Computed values

With HSE06, we obtain for an Al-on-La substitution in A-lanthanum(III) oxide a total magnetic moment in charge state +1 of 1 Bohr magnetons, a total magnetic moment in charge state 0 of 0 Bohr magnetons and a total magnetic moment in charge state -1 of 1 Bohr magnetons.
Calculations on a vacancy on the S sublattice in BaGeS4Sr (P2_1/m, no. 11) (Wyckoff 4f, x = 0.5, y = 0.01, z = 0.25) with r²SCAN+rVV10 with HSE06 band edges (remark: further charges may be stable; By its imaginary polar vibration the perfect crystal would distort at 0 K, and these numbers are for the undistorted form) yield a (0/+2) defect level above the top of the valence band of 1.16 eV and a (0/+2) defect level below the bottom of the conduction band of 2.38 eV.
Calculations on an Al–Ti defect pair (Al_Ga–Ti_Ga) in beta-gallia (C2/m, no. 12) with HSE06 yield a complex binding energy (positive means attraction) for Fermi level at the host's own trapped hole's level of 0.01 eV, a complex binding energy (positive means attraction) for EF at midgap of 0.01 eV, a complex binding energy (positive means attraction) for EF at the CBM of 0.03 eV and a complex binding energy (positive means attraction) for neutral defects of 0.03 eV.
With r²SCAN, we obtain for a (010) slab of H4Na2O7Te2 (P-1, no. 2) (outermost layer H, subsurface H, O, HO and H, from the bulk band edges) a conduction band minimum below the vacuum level of 1.08 eV.
Calculations on a vacancy on the H sublattice in C15H13ClN2O2S (P-1, no. 2) (atomic position 2i: 0.37, 0.48, 0.38) with r²SCAN+rVV10 with HSE06 band edges (remark: further charges may be stable) yield an unpaired electron count at charge 0 of 1 and an unpaired electron count at charge -1 of 0.00.
With r²SCAN+rVV10 with HSE06 band edges, we obtain for Cs vacancy in Cs2NaErCl6 (Fm-3m) (remark: further charges may be stable; 4f levels left out) a (-1/0) defect level above the top of the valence band of 1.45 eV and a (-1/0) defect level below the bottom of the conduction band of 5.26 eV.
With HSE06, we obtain for a (001) slab of dithorium oxide phosphate (Th2O(PO4)2) (Cmce, no. 64) (outermost layer O, subsurface P, from the bulk band edges) a conduction band minimum below the vacuum level of 3.02 eV.
Calculations on a (101) slab of Ti-Au compound TiAu (P4/mmm, no. 123) (outermost layer TiAu, subsurface TiAu) with r²SCAN yield a vacuum work function of 4.40 eV.
Calculations on a (100) slab of Ca4N4Si (P2_1/c, no. 14) (outermost layer Ca, subsurface N, from the bulk band edges) with r²SCAN yield a conduction band minimum below the vacuum level of 0.91 eV.
With r²SCAN, we obtain for a (310) slab of bodieite (Bi2O10STe2) (outermost layer Bi, subsurface BiO, from the bulk band edges) a valence band maximum below the vacuum level of 6.38 eV.
Calculations on C14H12F2MgO6 (P2_1/c, no. 14) with r²SCAN+rVV10 yield an E_exf per unit area of 12.7 meV/Å^2, an E_exfoliation of 9 meV atom⁻¹, a single-layer ionisation potential of 6.82 eV, an electron affinity of the monolayer of 2.87 eV and an overall nucleus-to-nucleus thickness of the 2D sheet of 14.37 Å.
Calculations on a (101) slab of Rb-In compound Rb2In3 (I4/mmm, no. 139) (outermost layer Rb, subsurface In, from the bulk band edges) with r²SCAN yield a valence band maximum below the vacuum level of 2.16 eV.
Calculations on the (10-17) surface of YFe2O4 (R-3m) (ending in O over half a plane of Fe and O) with r²SCAN yield an E_surf of 0.95 J m-2.
Calculations on a (100) slab of Sr2BiV3O11 (strontium bismuth vanadium oxide) (P-1, no. 2) (outermost layer half a plane of O, subsurface O, half a plane of O and V, from the bulk band edges) with HSE06 yield a conduction band minimum below the vacuum level of 3.89 eV.
With HSE06, we obtain for a (010) slab of K-Au-Sn compound K3AuSn4 (Pmmn, no. 59) (outermost layer K, subsurface Sn, from the bulk band edges) (remark: The ionisation energy lies outside the usual range, so it may be wrong) a conduction band minimum below the vacuum level of 1.08 eV.
Calculations on a (103) slab of Cu2MgSnTe4 (copper magnesium tin telluride) (I-4, no. 82) (outermost layer Cu, subsurface Te and Mg, from the bulk band edges) with HSE06 yield a conduction band minimum below the vacuum level of 4.79 eV.
With r²SCAN+U, we obtain for a disordered solid solution of MgV0.5Cr1.5O4 (Fd-3m, no. 227) an energy of mixing of 4.0 meV atom⁻¹, an interaction parameter Ω of 0.075 eV per shared site, a density of 4.35 g/cm³ and a V/V_Vegard − 1 of 0.1 %.
With r²SCAN, we obtain for a (001) slab of MoO7Te2 (P2_1/c, no. 14) (outermost layer O, subsurface MoO2, from the bulk band edges) a valence band maximum below the vacuum level of 7.97 eV.
Calculations on a neutral O vacancy in Zr8ON2 (C2/m) (O-rich) with r²SCAN yield a ΔEf of 6.53 eV.
Calculations on a (111) slab of Co-Rh-Pt compound Co2RhPt (P4/mmm, no. 123) (outermost layer Co2RhPt, subsurface Co2RhPt) with r²SCAN yield a vacuum work function of 4.98 eV.
With r²SCAN, we obtain for a (10-11) slab of Pd3B (palladium boride) (P6_322, no. 182) (outermost layer half a plane of Pd, subsurface Pd and Pd) an E_surf of 1.60 J m-2.
Calculations on a dilute Si impurity in MAX-phase CGaV2 with r²SCAN (remark: it replaces Ga) yield an E_sol at the solubility limit of 0.22 eV and a ΔV on adding the solute of -2.6 Å³ per solute atom.
With HSE06, we obtain for the As–vacancy pair (As_Ge–V_Ge) in diamond-cubic germanium (Fd-3m, no. 227) (remark: another spin is within 0.1 eV) a total magnetic moment in charge state -1 of 0 Bohr magnetons.
With HSE06, we obtain for a Cl-on-S substitution in tungstenite (tungsten disulphide) (P6_3/mmc, no. 194) a (0/+1) defect level above the top of the valence band of 1.12 eV and a (0/+1) defect level below the bottom of the conduction band of 0.39 eV.